Simulation summary

Mo(NH3)P(PF3)2 adsorbed on Mo/N-terminated β-Mo2N(001) by optB88-vdW//rev-vdW-DF2 (remark: the same calculation in rev-vdW-DF2 missed its lab check) => ΔE_f (vs. Mo(s), HF(g), PH3(g), NH3(g), H2(g)) -8.47 eV
cyclo[CCHCHCHCH] adsorbed on Ir(111) precovered with 3.9 N per nm², 1.03 nm² cell by rev-vdW-DF2 (remark: this method missed its lab check on clean surfaces) => E_f (vs. CH4(g), H2(g)) 5.17 eV, adsorption energy difference from the bare surface (positive if weaker) 0.40 eV
amorphous gallium zinc oxide (1:2 Ga:Zn) with one O replaced by N, site-averaged, Fermi level at the conduction band minimum (n-type limit), ½N2 and ½O2 references by r2SCAN (remark: a learned potential made the glass; not checked against measurements, and a related check on crystals missed; a single hole may be bound too weakly) => formation energy of the defect in the 0 charge state 4.43 eV
SiH3SiH2 adsorbate on the Si-terminated (011) surface of IrSi (axis setting b < a < c) precovered with 7.6 Si atoms per nm², slab cell with a surface area of 1.57 nm² by r2SCAN+rVV10//rev-vdW-DF2 (remark: the same calculation in rev-vdW-DF2 missed its lab check on clean surfaces) => E_f (vs. SiH4(g), H2(g)) -0.98 eV